DFT results

Sn2TeSe (P21), temperature: 300 by Boltzmann equation in r2SCAN+rVV10 -> κl,avg (300 K, phonon BTE, r2SCAN) 1.03 W m-1 K-1, minimum over directions of the lattice thermal conductivity κl at 300 K from r2SCAN Boltzmann transport 0.65 W m-1 K-1, κph anisotropy ratio (max/min, 300 K, r2SCAN-BTE) 2.28, mean phonon Γ/ω at 300 K (r2SCAN BTE) 1.92 %, off-diagonal share of the lattice thermal conductivity at 300 K from r2SCAN Boltzmann transport 13.22 %
Nb3O5F4 (P1) by r2SCAN+rVV10 -> K0 115 GPa